Calculated properties

formula & symmetry & case & theory & result \\
\hline
tetragonal CdZnTe$_{2}$ & I$\bar{4}$2d, tetragonal & (110) surface plane, thickness t = 6.7 Å & DFT (PBEsol) & γ$_{surf}$ 0.33 J/m2 \\
trigonal Sn$_{2}$GeSi & P3m1, trigonal & point defect As$_{\mathrm{Si}}$ (next to 4 Sn), 1/8 substitution & DFT-LDA & mean density of states in a window of roughly ±0.4 eV centred on E$_{F}$ 0.180 states/eV per atom \\